First-principles data

HSE06 on r2SCAN geometries run on amorphous In-Zn-O with In:Zn = 1:2, Zn atom (bonded to 4 O; 2.50 Å from the defect) at interstitial H (charge -1; as a hydroxyl; nearest metals Zn at 2.5 Å, Zn at 2.6 Å, Zn at 2.7 Å, Zn at 2.8 Å and Zn at 2.9 Å) (remark: such values missed their lab check; a learned potential made the glass; it may ionize in a larger cell; metals trap two of the electrons, and in HSE06 such forms are almost never as stable as charge +1; includes a lasting rearrangement of the glass) finished: ⁶⁷Zn C_Q = 25.8 MHz
r²SCAN run on amorphous In-Ga-Zn-O (In:Ga:Zn = 1:3:6), Zn atom (bonded to 4 O at 1.99 to 2.05 Å), non-defective cell, melt-quench realization 7 (remark: such values missed their lab check; a learned potential made the glass) finished: ⁶⁷Zn C_Q = -12.9 MHz, asymmetry parameter of the nuclear quadrupole interaction = 0.76
r²SCAN run on amorphous Ga-Zn-O with Ga:Zn = 2:1, Zn atom (bonded to 4 O at 1.84 to 2.09 Å), non-defective cell, melt-quench realization 6 (remark: such values missed their lab check; a learned potential made the glass; the sign means little, as η is near 1) finished: ⁶⁷Zn C_Q = 28.7 MHz, asymmetry parameter of the nuclear quadrupole interaction = 0.95
HSE06 on r2SCAN geometries run on amorphous In-Zn-O with In:Zn = 2:1, Zn atom (bonded to 4 O; 2.87 Å from the defect) at interstitial H (charge -1; as a hydroxyl; nearest metals Zn at 2.4 Å, In at 2.5 Å, Zn at 2.8 Å, Zn at 2.8 Å and Zn at 2.9 Å) (remark: such values missed their lab check; a learned potential made the glass; it may ionize in a larger cell; metals trap two of the electrons, and in HSE06 such forms are almost never as stable as charge +1; includes a lasting rearrangement of the glass) finished: ⁶⁷Zn C_Q = 11.5 MHz
LAK on r2SCAN geometries run on amorphous In-Zn oxide (In:Zn = 1:5), Zn atom (bonded to 4 O; 3.69 Å from the defect) (the higher in coupling of 2 such) at an O vacancy holding one H (charge -1; as H on metal; the missing O was bonded to 2 In and 2 Zn; nearest metals Zn at 1.8 Å, Zn at 2.0 Å, In at 2.3 Å, In at 2.7 Å and Zn at 3.4 Å) (remark: such values missed their lab check; a learned potential made the glass; it may ionize in a larger cell; metals trap two of the electrons, and in HSE06 such forms are almost never as stable as charge +1) finished: ⁶⁷Zn C_Q = 25.0 MHz
r²SCAN run on amorphous In-Ga-Zn-O (In:Ga:Zn = 2:3:1), Zn atom (bonded to 4 O; 3.20 Å from the defect) at interstitial H (charge +1; as a hydroxyl; nearest metals Ga at 2.5 Å, In at 2.6 Å, In at 2.6 Å, In at 2.8 Å and Zn at 3.2 Å) (remark: such values missed their lab check; a learned potential made the glass; includes a lasting rearrangement of the glass; the sign means little, as η is near 1) finished: ⁶⁷Zn C_Q = 25.4 MHz, asymmetry parameter of the nuclear quadrupole interaction = 0.93
r²SCAN run on amorphous In-Ga-Zn-O (In:Ga:Zn = 2:1:3), Zn atom (bonded to 4 O at 1.97 to 2.03 Å), non-defective cell, melt-quench realization 4 (remark: such values missed their lab check; a learned potential made the glass) finished: ⁶⁷Zn C_Q = -4.0 MHz, asymmetry parameter of the nuclear quadrupole interaction = 0.63
HSE06 on r2SCAN geometries run on amorphous In-Ga-Zn oxide (In:Ga:Zn = 1:2:1), Zn atom (neighbours O at 2.04, 2.04, 2.04 and 2.39 Å; H at 1.64 Å; nearest metal Ga at 2.92 Å; 1.64 Å from the defect) at an O vacancy holding one H (charge -1; as H on metal; the missing O was bonded to 1 In, 1 Ga and 1 Zn; nearest metals Ga at 1.6 Å, Zn at 1.7 Å, In at 2.5 Å, Zn at 3.2 Å and Ga at 3.2 Å) (remark: such values missed their lab check; a learned potential made the glass; metals trap two of the electrons, and in HSE06 such forms are almost never as stable as charge +1) finished: ⁶⁷Zn C_Q = -16.1 MHz, asymmetry parameter of the nuclear quadrupole interaction = 0.38